DFT results

Co₅Pt₃Ni₆ (space group #156), Zn on the Ni site (Zn_Ni) (site 1 of 6), 16.7% Zn doping by TM -> density of electronic states g(E) within roughly 0.4 eV on either side of the Fermi level 1.012 states/eV per atom, spin polarization around the Fermi energy -60.72 %, total magnetization of the cell 12.4 μB, maximum atom-resolved spin moment 1.882 μB
SrMoF₆ (space group #148), Bi on the Mo site (Bi_Mo), 1/4 substitution by r2SCAN (remark: doubtful: the cells may differ in a second way, such as a distortion that only some of them made, so their differences needn't come from the stated change) -> density of electronic states g(E) within roughly 0.4 eV on either side of the Fermi level 0.252 states/eV per atom
MgAu₃Cu (space group #15), Pb on the Mg site (Pb_Mg), 1/6 substitution by r2SCAN+rVV10 -> density of electronic states g(E) within roughly 0.4 eV on either side of the Fermi level 0.272 states/eV per atom
MnRh₂TeO₈ (space group #10), neutral interstitial He (Heᵢ), 24 atoms per supercell by optB88-vdW -> density of electronic states g(E) within roughly 0.4 eV on either side of the Fermi level 0.380 states/eV per atom, spin polarization around the Fermi energy -0.31 %, total magnetization of the cell 4.313 μB, maximum atom-resolved spin moment 2.212 μB
TaS₂ (space group #166), Sn on the Ta site (Sn_Ta), 1/8 substitution by optB88-vdW -> density of electronic states g(E) within roughly 0.4 eV on either side of the Fermi level 0.473 states/eV per atom
ordered PtSSe₀.₅Te₀.₅ (space group #10) by rVV10 -> density of electronic states g(E) within roughly 0.4 eV on either side of the Fermi level 0.296 states/eV per atom
TiMo3N4 (space group P63/mmc) by r2SCAN -> density of electronic states g(E) within roughly 0.4 eV on either side of the Fermi level 0.444 states/eV per atom
Nb2CN (space group P-6m2), neutral C vacancy (site 2 of 2), 48-atom cell by r2SCAN -> density of electronic states g(E) within roughly 0.4 eV on either side of the Fermi level 0.428 states/eV per atom